Q: What does DFT-PBEsol give for In3AlN3P (space group P3m1)?
A: The lowest optical-branch frequency at the BZ center (negative for an imaginary mode) is 37.16 cm^-1.

Task: estimate the DFT-HSE06 result for NbIr3 intermetallic (space group P63/mmc, #194).
Answer: lowest optical-branch frequency at the BZ center (negative for an imaginary mode) 118.5 cm^-1

Q: What does rVV10 give for tin iodide (SnI2) (space group P3m1, #156)?
A: The lowest optical-branch frequency at the BZ center (negative for an imaginary mode) is 16.45 cm^-1.

Q: What does DFT-PBEsol give for cadmium nitride (Cd3N2) (space group R-3c, #167)?
A: The cell volume per atom is 15.4 A^3/atom.

Q: What does DFT-r2SCAN give for InGa4Sb2P3 (space group Cm, #8)?
A: The electron effective mass is 0.08 m₀.

Task: estimate the DFT-r2SCAN result for ZnV2O6 (space group Amm2) (at 2 GPa).
Answer: lattice parameter a 5.115 Å, cell length b 5.355 Å, c 9.486 Å, density ρ 3.364 g/cm^3, average nearest-neighbor distance ⟨dNN⟩ 1.740 Å and shortest V–X distance (X in the first shell) 1.571 Å
In the lab, ZnV2O6 (C2) at ambient pressure shows a density of 4350 kg/m³.

Q: What does DFT-PBEsol give for MgLaYAl intermetallic (space group F-43m, #216)?
A: The cell volume per atom is 26.0 A^3/atom.

Q: What does r2SCAN+D3(BJ) give for Ca4AsS2Cl (space group I4/mmm, #139)?
A: The static k value is 11.5.